At the r2SCAN meta-GGA level, LaNiAu2 intermetallic (space group Cmcm) shows a density of states at the Fermi energy including spin-orbit interaction of 0.54 per eV per atom.
At the r2SCAN meta-GGA level, the vanadium boride V2B3 (space group Cmcm) shows an average Bader volume of V of 8.4 Å^3 and an average Bader volume of B of 8.1 Å^3.
At the r2SCAN meta-GGA level, Fe4NiPd3 (space group C2/m) shows a 3d-projected local density of states at the Fermi level per eV per iron atom of 0.55, a 3d-projected local density of states at the Fermi level per eV per nickel atom of 0.95 and a 4d-projected local density of states at the Fermi level per eV per palladium atom of 0.39.
According to r2SCAN meta-GGA, the strontium zinc sulfide Sr2ZnS3 (space group Pnma) has an EFG V_zz (Zn) of -1.90 ×10²¹ V/m², a (V_xx − V_yy)/V_zz at the Zn site of 0.06, a magnitude of the Zn quadrupole coupling constant of 5.61 MHz and a max. NQR freq. (Zn) of 1.68 MHz.
At the r2SCAN meta-GGA level, Ag2AuZn3 intermetallic (space group Fmmm) shows a bare conduction-electron plasma energy E_p of 7.06 eV, a minimum principal-axis bare plasma energy ħω_p,min of 6.63 eV, a plasmonic FOM (−Re ε/Im ε) at 633 nm of 1.4, a solar absorptivity of the opaque material of 21 %, a fraction of daylight transmitted by a 10-nm-thick film of 28 % and an energy width ΔE of the hyperbolic window of 0.00 eV.
At the r2SCAN meta-GGA level, Y3MgCu2AgIn2 (space group Amm2) shows an energy width ΔE of the hyperbolic window of 0.00 eV and an average interband ε₂ between 800 and 2500 nm of 31.
According to r2SCAN meta-GGA, Sm7VO4Se8 (space group Pbam) has an electron mass parallel to the c-axis of 5.0 m_0.
According to r2SCAN meta-GGA, the platinum indium boride Pt3InB (space group R-3m) has an ε″ (interband, 0.5 eV) of 35, an ε″ (interband, 0.75 eV) of 40, an ε″ (interband, 1 eV) of 31, an ε″ (interband, 1.25 eV) of 29, an ε″ (interband, 1.5 eV) of 21 and an ε″ (interband, 2 eV) of 16.
According to r2SCAN meta-GGA, BaScNpO6 (space group P-31c) has a calculated E_g^dir of 1.48 eV and a calculated E_g^SOC of 1.20 eV.
According to r2SCAN+rVV10, Ba2PaSe2S2 (space group I4/mmm) has an energy above the hull (EAH) of 72 meV per atom, an E_coh of 5.41 eV atom⁻¹, a mass per unit volume of 5.41 g/cm³ and a formation energy with SOC of -2.150 eV atom⁻¹.
According to r2SCAN meta-GGA, Ca2In5Sn5 intermetallic (space group P-1) has a calculated band gap E_g of 0.00 eV.
At the r2SCAN meta-GGA level, RbNa(O2)2 (space group P-1) shows an average Rb Bader charge of 0.88 e, an average Na Bader charge of 0.91 e and an average O Bader charge of -0.45 e.